(11-20)-oriented GaAl4P2As3 surface [R3m], 7.9 Å thick film by DFT (r2SCAN) => γ_surf 0.87 J/m²